First-principles data

rev-vdW-DF2 predicts that the band of the O-H stretch of OH bonded to Hf and Si (one mode per cell) at the reacting site before the step Hf-O-H* + TiCl4 → Hf-O-TiCl3* + HCl (earlier: HfCl4 binds at O-H and loses Cl as HCl, then H2O replaces the grafted group's Cl with OH, releasing HCl (three times)) on α-cristobalite SiO2(101) with a single-silanol density of 4.9 nm⁻² (1.6 nm² cell) (remark: not checked against measurements) has an IR intensity per cell with the field normal to the surface of 14 km/mol.